DFT results

Calculations on HfTiZn4 (Pmmm) with r²SCAN yield a normalized volume derivative of the magnetic moment, (V/M)(dM/dV) of 2.56 and a bulk modulus of 114 GPa.

Calculations on Ca₃GaNi₈ (#160) with r²SCAN yield a normalized volume derivative of the magnetic moment, (V/M)(dM/dV) of 7.00 and a bulk modulus of 111 GPa.